BaNiO3-type BaZrSe3 | r²SCANh | calculated band gap: 0.24 eV